Computed values

ilmenite iron titanium trioxide (R-3) / r2SCAN+rVV10 / magnetization M 0.80 μ_B/atom
tetragonal LaPdGe3 (I4mm) / DFT-PBE / magnetization M 0.00 μ_B/atom
orthorhombic Si2O3(OH)2·2H2O (Fdd2) / r2SCAN+rVV10 / magnetization M 0.00 μ_B/atom
trigonal TaTeCl (P31m) / r2SCAN+rVV10 / magnetization M 0.00 μ_B/atom
trigonal CaMg4GeAs2 (P-3m1) / DFT-r2SCAN / magnetization M 0.00 μ_B/atom
orthorhombic K2NiF5 (Cmmm) / r2SCAN+U / magnetization M 0.00 μ_B/atom
tetragonal Ta4WOsB4 (P4/mnc) / DFT-PBE / magnetization M 0.00 μ_B/atom
orthorhombic Sc3Hf2Si3 (Cmcm) / DFT-r2SCAN / magnetization M 0.00 μ_B/atom
orthorhombic iridium disulphide (Pbcn) / DFT-r2SCAN / magnetization M 0.00 μ_B/atom
tetragonal FeS16 (P-4) / DFT-PBE / magnetization M 0.00 μ_B/atom
Li2Zn(CO3)2 (P-1) / DFT-r2SCAN / magnetization M 0.00 μ_B/atom
rhombohedral FeVO3 (R32) / r2SCAN+U / magnetization M 0.60 μ_B/atom; vs lab value: FeVO3 (phase not stated): saturation moment per atom 0.03 μB (4.2 K, at 11 kG, weak net moment, vibrating coil magnetometer)
MnOs(CN)2 (R-3m) / DFT-r2SCAN / magnetization M 0.00 μ_B/atom
SmRuAsO (P4/nmm) / DFT-r2SCAN (remark: 4f moments left out) / magnetization M 0.00 μ_B/atom
hexagonal Ti5Si3O (P63/mcm) / DFT-r2SCAN / magnetization M 0.00 μ_B/atom
tetragonal BeV2O6 (P43212) / DFT-r2SCAN / magnetization M 0.00 μ_B/atom
rhombohedral ReOs9 (R3m) / DFT-r2SCAN / magnetization M 0.00 μ_B/atom
orthorhombic KHg2(SO3)Cl3 (Cmc21) / r2SCAN+rVV10 / magnetization M 0.00 μ_B/atom
DyRh4In3 (P4/mmm) / DFT-r2SCAN (remark: 4f moments left out) / magnetization M 0.00 μ_B/atom
tetragonal LaFe2Ga2 (I4/mmm) / DFT-PBE / magnetization M 0.70 μ_B/atom
tetragonal NaMnAlAs2 (I-4m2) / DFT-r2SCAN / magnetization M 0.00 μ_B/atom
tetragonal dirubidium pentafluoroaluminate (P4/mmm) / DFT-PBE / magnetization M 0.00 μ_B/atom
tetragonal CrClF2 (P42/mnm) / r2SCAN+U / magnetization M 0.00 μ_B/atom
NiZnB (Cmcm) / DFT-r2SCAN / magnetization M 0.00 μ_B/atom